compound; space group; system; theory; remark; result
CuAu-type In0.5Ga0.5As; -; As vacancy (VAs), In and Ga in alternate (001) planes (the real alloy is mostly random), charge +1, atom: As with 2 Ga at 2.41 to 2.50 Å and 2 In at 2.64 to 2.67 Å, 4.0 Å from the defect; r²SCAN ΔSCF; "such values missed their lab check; one k-point can split like atoms by about 0.3 eV"; "core-level As 3d binding-energy shift (relative to the perfect crystal) 0.39 eV; initial-state part of the As 3d shift (relative to the perfect crystal) 0.40 eV; final-state (screening) part of the As 3d shift (relative to the perfect crystal) -0.01 eV"
alpha-quartz SiO2; P3221; As-Ge pair (AsSi–GeSi), charge +1, atom: As with 4 O at 1.68 Å, part of the defect; PBEsol ΔSCF on r²SCAN geometries; such values missed their lab check; core-level As 3d binding-energy shift (relative to As on Si's site at charge +1) -0.13 eV
zinc-blende GaAs; F-43m; O on As's site, charge +1, atom: As with 4 Ga at 2.39 to 2.48 Å, 4.5 Å from the defect; r²SCAN ΔSCF; "such values missed their lab check; one k-point can split like atoms by about 0.3 eV"; "core-level As 3d binding-energy shift (relative to the perfect crystal) 0.37 eV; initial-state part of the As 3d shift (relative to the perfect crystal) 0.38 eV; final-state (screening) part of the As 3d shift (relative to the perfect crystal) -0.01 eV"
rutile GeO2; P42/mnm; As-vacancy pair (AsGe–VGe), charge -3, atom: As with 6 O at 1.71 to 1.95 Å, part of the defect; PBEsol ΔSCF on r²SCAN geometries; such values missed their lab check; core-level As 3d binding-energy shift (relative to As on Ge's site at charge +1) -1.73 eV
Al2O3 on In0.5Ga0.5As(001) with As termination; -; "As atom (bonded to 1 Al at 2.47 Å, 1 As at 2.55 Å, 1 Ga at 2.55 Å and 1 In at 2.75 Å; 2.5 Å from the defect's centre; 1.1 Å into the In0.5Ga0.5As from the interface) at an As dangling bond (backed by one Al, one Ga and one In) (charge +1; 0.9 Å into the In0.5Ga0.5As from the interface) in a stack"; PBEsol ΔSCF on HSE06 geometries; "atoms' shifts narrowly missed their lab check; one small model of the interface; the alloy is an ordered stand-in; atoms move off their sites; the defect has rebonded away from its first site"; "core-level As 3d binding-energy shift (relative to the mean line inside the In0.5Ga0.5As without the defect) 0.43 eV; initial-state part of the As 3d shift (relative to the mean line inside the In0.5Ga0.5As without the defect) 0.47 eV; final-state (screening) part of the As 3d shift (relative to the mean line inside the In0.5Ga0.5As without the defect) -0.04 eV"
monoclinic HfO2; P21/c; As on O's site, charge +1, on the O site with 3 Hf at 2.04 to 2.14 Å, atom: As with 2 O at 1.98 to 2.49 Å and 3 Hf at 2.50 to 2.61 Å, part of the defect; PBEsol ΔSCF on r²SCAN geometries; such values missed their lab check; core-level As 3d binding-energy shift (relative to As on Hf's site at charge +1) -3.73 eV
diamond cubic Si; Fd-3m; As on Si's site next to interstitial O, charge +1, atom: As with 4 Si at 2.38 to 2.43 Å and 1 O at 2.95 Å, part of the defect; HSE06 ΔSCF on r²SCAN geometries; "such values missed their lab check; one k-point can split like atoms by about 0.3 eV"; core-level As 3d binding-energy shift (relative to As on Si's site at charge +1) -0.14 eV
AlAs coherently grown on (001)-oriented GaAs; -; mean line of the regular As atoms inside the AlAs in a stack; r²SCAN ΔSCF on HSE06 geometries; "one small model of the interface; includes this model's interface dipole"; core-level As 3d binding-energy shift (relative to the mean line inside the GaAs) -0.07 eV
zinc-blende BAs; -; vacancy-H pair (V_B–H_i), charge -2, atom: As with 3 B at 2.07 Å, 2.0 Å from the defect; PBEsol ΔSCF on r²SCAN geometries; such values missed their lab check; core-level As 3d binding-energy shift (relative to the perfect crystal) -2.02 eV
diamond-cubic Ge; Fd-3m; As-As pair (AsGe–AsGe), at the measured lattice, charge 0, atom: As with 3 Ge at 2.42 Å, part of the defect; PBEsol ΔSCF on r²SCAN geometries; "such values missed their lab check; one k-point can split like atoms by about 0.3 eV; less sure, as charge may have moved towards the hole"; core-level As 3d binding-energy shift (relative to As on Ge's site at charge +1) -1.07 eV
monoclinic ZrO2; P21/c; O-site As (AsO), charge +1, on the O site with 3 Zr at 2.05 to 2.16 Å, atom: As with 2 O at 1.97 to 2.48 Å and 4 Zr at 2.54 to 2.79 Å, part of the defect; HSE06 ΔSCF on r²SCAN geometries; such values missed their lab check; core-level As 3d binding-energy shift (relative to As on Zr's site at charge +1) -4.02 eV
Al2O3 on As-terminated GaAs(001); -; "As atom (bonded to 1 H at 1.52 Å, 2 Ga at 2.44 to 2.48 Å and 1 Al at 2.79 Å; 1.0 Å into the GaAs from the interface) in a stack"; HSE06 ΔSCF; "atoms' shifts narrowly missed their lab check; one small model of the interface"; core-level As 3d binding-energy shift (relative to the mean line inside the GaAs) -0.01 eV
beta-Si3N4; -; N-site As (AsN), charge 0, on the N site with 3 Si at 1.73 to 1.74 Å, atom: As with 3 Si at 2.16 to 2.19 Å and 2 N at 2.78 to 2.79 Å, part of the defect; PBEsol ΔSCF on r²SCAN geometries; such values missed their lab check; core-level As 3d binding-energy shift (relative to As on Si's site at charge +1) -4.72 eV
zinc-blende AlAs; -; As-site O (OAs), charge -1, atom: As with 4 Al at 2.45 to 2.86 Å, 3.4 Å from the defect; HSE06 ΔSCF on r²SCAN geometries; such values missed their lab check; core-level As 3d binding-energy shift (relative to the perfect crystal) -0.61 eV
pseudomorphic In0.5Ga0.5As on InP(001); -; "As atom (bonded to 2 Ga at 2.49 Å and 2 In at 2.62 Å; 9.6 Å into the In0.5Ga0.5As from the interface) in a stack"; PBEsol ΔSCF on HSE06 geometries; "atoms' shifts narrowly missed their lab check; one small model of the interface; the alloy is an ordered stand-in"; "core-level As 3d binding-energy shift (relative to the mean line inside the In0.5Ga0.5As) 0.00 eV; initial-state part of the As 3d shift (relative to the mean line inside the In0.5Ga0.5As) 0.00 eV; final-state (screening) part of the As 3d shift (relative to the mean line inside the In0.5Ga0.5As) 0.00 eV"
pseudomorphic Al0.25Ga0.75As on GaAs(001); -; mean line of the regular As atoms inside the Al0.25Ga0.75As in a stack; PBEsol ΔSCF on HSE06 geometries; "one small model of the interface; the alloy is an ordered stand-in; includes this model's interface dipole"; core-level As 3d binding-energy shift (relative to the mean line inside the GaAs) -0.03 eV